- LaAsTe in P4/nmm: r2SCAN+rVV10 mean Bader charge (La) 1.64 e, mean Bader charge (As) -0.63 e, mean Bader charge (Te) -1.01 e
- IrBi2 in Pnnm: r2SCAN+rVV10 mean Bader charge (Ir) -0.80 e, mean Bader charge (Bi) 0.40 e
- Mg5Al2 in Ibam: r2SCAN mean Bader charge (Mg) 1.38 e, mean Bader charge (Al) -3.45 e
- TlBrF2 in C2/m: r2SCAN+rVV10 mean Bader charge (Tl) 1.63 e, mean Bader charge (Br) -0.27 e, mean Bader charge (F) -0.68 e
- Hf3Pt4Sb4 in I-42m: r2SCAN mean Bader charge (Hf) 1.83 e, mean Bader charge (Pt) -1.48 e, mean Bader charge (Sb) 0.10 e
- ScNbH4 in P4/mmm: r2SCAN mean Bader charge (Sc) 1.64 e, mean Bader charge (Nb) 1.24 e, mean Bader charge (H) -0.72 e
- KNaB12H12 in P1: r2SCAN mean Bader charge (K) 0.89 e, mean Bader charge (Na) 0.90 e, mean Bader charge (B) 0.50 e, mean Bader charge (H) -0.65 e
- AmTa4O11 in P6322: r2SCAN mean Bader charge (Am) 1.84 e, mean Bader charge (Ta) 3.03 e, mean Bader charge (O) -1.27 e
- Sr6PtZn in P-31c: r2SCAN mean Bader charge (Sr) 0.89 e, mean Bader charge (Pt) -2.81 e, mean Bader charge (Zn) -2.50 e
- La2ScAg2 in P4/mbm: r2SCAN mean Bader charge (La) 1.19 e, mean Bader charge (Sc) 0.68 e, mean Bader charge (Ag) -1.53 e
- RhOF in P21: r2SCAN mean Bader charge (Rh) 1.52 e, mean Bader charge (O) -0.87 e, mean Bader charge (F) -0.65 e
- C12H8CdN2O4S in P-421m: r2SCAN+rVV10 mean Bader charge (N) -1.31 e, mean Bader charge (H) 0.11 e, mean Bader charge (Cd) 1.41 e, mean Bader charge (C) 0.16 e, mean Bader charge (O) -1.42 e, mean Bader charge (S) 4.08 e
- BaBi2O4 in C2/m: r2SCAN+rVV10 mean Bader charge (Ba) 1.60 e, mean Bader charge (Bi) 1.75 e, mean Bader charge (O) -1.27 e
- Fe3PdP4 in Pm: r2SCAN mean Bader charge (Fe) 0.40 e, mean Bader charge (Pd) -0.05 e, mean Bader charge (P) -0.29 e
- Sc4GaSnN2 in P-6m2: r2SCAN mean Bader charge (Sc) 1.61 e, mean Bader charge (Ga) -1.28 e, mean Bader charge (Sn) -1.12 e, mean Bader charge (N) -2.01 e
- Sc2Ir5AlB2 in P4/mbm: r2SCAN mean Bader charge (Sc) 1.67 e, mean Bader charge (Ir) -1.14 e, mean Bader charge (Al) 2.18 e, mean Bader charge (B) 0.08 e
- KRaBiTeO6 in P4/nmm: r2SCAN mean Bader charge (K) 0.86 e, mean Bader charge (Ra) 1.64 e, mean Bader charge (Bi) 2.07 e, mean Bader charge (Te) 3.37 e, mean Bader charge (O) -1.32 e
- BaNiCuSi in P63mc: r2SCAN mean Bader charge (Ba) 1.16 e, mean Bader charge (Ni) -0.52 e, mean Bader charge (Cu) -0.33 e, mean Bader charge (Si) -0.31 e
- SrPd2GaGe in P4/nmm: r2SCAN mean Bader charge (Sr) 1.41 e, mean Bader charge (Pd) -0.78 e, mean Bader charge (Ga) 0.20 e, mean Bader charge (Ge) -0.05 e
- CuZn6Ga2 in Immm: r2SCAN mean Bader charge (Cu) -0.42 e, mean Bader charge (Zn) 0.16 e, mean Bader charge (Ga) -0.27 e
- TiTaNb6 in Amm2: r2SCAN mean Bader charge (Ti) 0.96 e, mean Bader charge (Ta) -0.35 e, mean Bader charge (Nb) -0.10 e
- AgCuF5 in C2/m: r2SCAN+U+rVV10 mean Bader charge (Ag) 1.34 e, mean Bader charge (Cu) 1.75 e, mean Bader charge (F) -0.62 e
- YSc3Te6 in P21/m: r2SCAN+rVV10 mean Bader charge (Y) 1.83 e, mean Bader charge (Sc) 1.69 e, mean Bader charge (Te) -1.15 e
- Ba2Pd6AuB in R-3m: r2SCAN mean Bader charge (Ba) 1.29 e, mean Bader charge (Pd) -0.36 e, mean Bader charge (Au) -0.68 e, mean Bader charge (B) 0.23 e